DFT results

Ba₂Mg₄Sn₃Sb (P4̄m2, #115), neutral Ba self-interstitial (Baᵢ), 30-atom cell, chemical potentials of the pure elements; HSE06 (remark: doubtful: it includes the strain energy of another functional's geometry); energy of formation 2.9 eV
Ti₅In₂Sn (I4/mmm, #139), neutral Sn vacancy (VSn), 40-atom cell, chemical potentials of the pure elements; PBEsol; energy of formation 4.5 eV
Pt₄Ni₃ (R3, #146), neutral Ni vacancy (VNi), 28-atom simulation cell, Pt-rich chemical potentials; PBEsol; energy of formation 1.2 eV
SrSbAsO6 (P312), neutral F interstitial, 27-atom cell, from the pure elements; HSE06; energy of formation 0.5 eV
InGa7TeSe7 (P3m1), neutral Ga vacancy (site 2 of 7), 48-atom cell, from the pure elements; LDA (remark: doubtful: it includes the strain energy of another functional's geometry); energy of formation 2.5 eV
Mg2PdGa8 (P4/mmm), neutral Ga vacancy (site 2 of 3), 33-atom cell, from the pure elements; HSE06 (remark: doubtful: it includes the strain energy of another functional's geometry); energy of formation 0.6 eV
BaNb5O8 (P4/m), neutral Nb vacancy (4-fold site), 28-atom cell, from the pure elements; HSE06 (remark: doubtful: it includes the strain energy of another functional's geometry); energy of formation 4.9 eV
AgCuS6 (P-1), neutral Ag-on-Cu antisite, 32-atom cell, from the pure elements; r²SCAN (remark: doubtful: it includes the strain energy of another functional's geometry); energy of formation 0.4 eV
YPd₇ (Fm3̄m, #225), neutral H interstitial (Hᵢ), 32-atom simulation cell, Pd-rich chemical potentials; r²SCAN; energy of formation -0.3 eV
Fe₂CoPt₅Ni₂ (P2/m, #10), neutral Pt vacancy (VPt) (next to 6 Fe, 2 Ni and 4 Pt), 40-atom cell, chemical potentials of the pure elements; r²SCAN; energy of formation 2.0 eV
PdTa2Te6 (C2/m), neutral Ta vacancy, 27-atom cell, from the pure elements; PET-OMAD-S (machine-learned potential) (remark: doubtful: it includes the strain energy of another functional's geometry); energy of formation 3.0 eV
MgY3C (Pm-3m), neutral C vacancy, 40-atom cell, from the pure elements; HSE06 (remark: doubtful: it includes the strain energy of another functional's geometry); energy of formation 1.0 eV
In₆GaSb₇ (P1, #1), neutral In vacancy (VIn) (site 4 of 6), 28-atom cell, chemical potentials of the pure elements; r²SCAN+SOC (remark: doubtful: it includes the strain energy of another functional's geometry); energy of formation 2.7 eV
Sr₄BiTe₃ (Pm3̄m, #221), neutral Te-on-Sr antisite defect (TeSr) (next to 2 Bi and 4 Te), 32-atom cell, chemical potentials of the pure elements; r²SCAN+SOC; energy of formation 4.4 eV
KTiS2 (R3m), neutral K vacancy, 28-atom cell, from the pure elements; SevenNet-0 (machine-learned potential); energy of formation 0.6 eV
Tl₂HgSiSe₄ (I4̄2m, #121), neutral Hg vacancy (VHg), 32-atom cell, chemical potentials of the pure elements; PBEsol; energy of formation 1.8 eV
MgLa₂Cu₃Zn₄ (P4̄m2, #115), neutral Cu-on-Zn antisite defect (CuZn) (site 3 of 3), 30-atom cell, chemical potentials of the pure elements; r²SCAN; energy of formation 0.3 eV
MoCo5PtAl (Amm2), neutral Co vacancy (site 3 of 3), 32-atom cell, from the pure elements; PET-OMat-S (machine-learned potential); energy of formation 1.6 eV
Pt4SSe5Te2 (P1), neutral Pt-on-Se antisite (site 3 of 5), 24-atom cell, from the pure elements; rVV10; energy of formation 0.9 eV
LaCu₂GeSi (I4mm, #107), neutral Cu-on-La antisite defect (CuLa), 25-atom cell, chemical potentials of the pure elements; PET-MAD-S 1.6 (machine-learned potential); energy of formation 4.6 eV
Nb4InGaC2 (P-6m2), neutral Ar interstitial, 32-atom cell, from the pure elements; PBEsol; energy of formation 6.9 eV
NaFeAlH₆ (P312, #149), neutral Al-on-Fe antisite defect (AlFe), 72-atom cell, chemical potentials of the pure elements; PBEsol; energy of formation 1.2 eV
Ta2Nb5 (C2/m), neutral Ta vacancy, 28-atom cell, Nb-rich; r²SCAN; energy of formation 3.1 eV
Hf6NbC4N3 (Cm), neutral Hf vacancy (site 5 of 6), 42-atom cell, from the pure elements; SG4 (remark: doubtful: it includes the strain energy of another functional's geometry); energy of formation 6.4 eV